formula & system & theory & remark & ΔBE(Hf 4f7/2) vs. the substrate peak [eV] \\
\hline
surface-fluorinated monoclinic HfO$_{2}$(001) bearing 7.6 bridging fluorine atoms per square nanometer & surface Hf atom (bonded to 4 O and 2 F, and to N of the adsorbate; 0.9 Å below the adsorbate-free surface's top heavy atom; one of 2 alike) beside intact adsorbed Hf(NMe2)4, coverage 0.95 per nm² & HSE06 ΔSCF on r2SCAN+rVV10 geometries & its lab check passed, but had no case like this; one of several forms of this termination; the surface is metastable, as it has a lower form; less sure for a transition metal in a compound & -0.06 \\